Computed values

Task: estimate the r2SCAN result for Cu4Au3Al [P4/mmm].
Answer: ⟨ε_2^inter⟩ (800–2500 nm) 49

Task: estimate the r2SCAN result for Ge1 In2 Sr3 [Cmcm].
Answer: ΔE_f -0.62 eV/atom

Q: What does r2SCAN shifted to the HSE06 gap give for K2 Li1 P2 Ti1 [Ibam]?
A: The calculated absorption onset relative to the band gap is 0.10 eV, the direct absorption onset at α = 10 μm⁻¹ is 2.79 eV, the absorption coefficient at 589 nm from direct transitions is 0.91 per μm and the ideal solar cell efficiency for a 0.5 μm thick absorber with direct absorption only is 21.0 %.

Task: estimate the r2SCAN result for Ca1 Cr1 P2 Ru1 [I-4m2].
Answer: net magnetization 0.53 μB per atom

Q: What does r2SCAN give for Ba2 Ga4 In3 Sn1 [P-4m2]?
A: The shortest In–Ga bond length is 2.71 Å, the shortest Ga–Sn bond length is 2.85 Å and the shortest Ba–Ga bond length is 3.65 Å.

Task: estimate the r2SCAN+rVV10 result for As1 Sc1 Sr1 [I4/mmm].
Answer: ⟨ε_2^inter⟩ (800–2500 nm) 9.8

Q: What does r2SCAN give for La3Pt8Cu [R3m]?
A: The L* value is 78, the a* value is -4, the CIELAB b* (+ yellow, − blue) is 2 and the chroma (C*_ab) is 4.

Q: What does r2SCAN give for Cr30 P19 Zr2 [P-6]?
A: The shear modulus is 102 GPa, the Young modulus is 237 GPa, the Poisson's ratio ν is 0.16, the mass per unit volume is 5.91 g/cm^3, the incompressibility K is 114 GPa and the elastic anisotropy index Aᵁ is 0.13.

Q: What does r2SCAN give for Cu5 Ir1 [C2/m]?
A: The smallest copper–copper separation d_min is 2.51 Å and the smallest iridium–iridium separation d_min is 2.59 Å.

Task: estimate the r2SCAN+rVV10 shifted to the HSE06 gap result for Cu6TaVTe8 [P-4m2].
Answer: ordinary refractive index at 589 nm 4.37 and c-axis refractive index at 589 nm 4.28

Task: estimate the r2SCAN result for Hf2 Nb1 Zn2 [C2/m].
Answer: Im ε_inter at ħω = 0.5 eV 88, Im ε_inter at ħω = 0.75 eV 71, Im ε_inter at ħω = 1 eV 47, Im ε_inter at ħω = 1.25 eV 28, Im ε_inter at ħω = 1.5 eV 24 and Im ε_inter at ħω = 2 eV 22

Task: estimate the r2SCAN result for Cu4 Ga3 Ge1 La2 [P-4m2].
Answer: ΔE_f -0.49 eV/atom

Q: What does r2SCAN+rVV10 shifted to the HSE06 gap give for Pu1 S4 Sr2 [Pbam]?
A: The n_∞ is 2.41, the clamped-ion dielectric permittivity ε(∞) is 5.80, the index of refraction n for 589 nm light is 2.66, the double refraction at long wavelengths is 0.159, the birefringence at a wavelength of 589 nm is 0.233 and the direct absorption onset at α = 1 μm⁻¹ is 1.80 eV.

Q: What does r2SCAN give for Co1 Ga1 Ge1 Ru1 [F-43m]?
A: The logarithmic volume derivative of the magnetic moment is 3.46 and the incompressibility K is 194 GPa.

Task: estimate the r2SCAN+U result for Mo5 O16 Pa1 [P2].
Answer: electron effective mass for density of states calculations 3.9 m₀, effective density of states in the conduction band at 300 K 1.9e+20 cm^-3, energy offset of the next same-spin conduction band 0.01 eV, effective mass (holes) 7.3 m₀, density-of-states mass m_d* for holes 6.7 m₀ and valence band effective density of states N_v at 300 K 4.4e+20 cm^-3

Q: What does r2SCAN give for Ag5 Al1 Zn2 [Pbam]?
A: The 400–700 nm absorption cross section per volume of a sphere in water in the small-particle limit is 18 μm²/μm³ and the 700–1350 nm absorption cross section per volume of a sphere in water in the small-particle limit is 2.3 μm²/μm³.